Crystal, Space group, Functional, DOS within ~0.2 eV of E_F [states/eV per atom]
AlCNbTi, P-3m1, RPBE, 0.305